At the PBEsol+D3(BJ)+SOC level, Be4I5Br3 [No. 1] shows a calculated lowest direct bandgap of 4.065 eV.
According to HSE06, rock-salt NaBr [Fm-3m] (+4.5% biaxial strain in the (001) plane) has a calculated lowest direct bandgap of 5.206 eV. In experiments on unstrained NaBr (rock-salt, Fm-3m), the band gap is 7.5 eV (approximate).